Computed values

Compound & Symmetry & Functional & Bulk modulus B [GPa] \\
\hline
Sr$_2$SbCl & R$\bar{3}$m & r2SCAN+rVV10 & 26 \\
Ca$_2$PI & R$\bar{3}$m & r2SCAN+rVV10 & 38 \\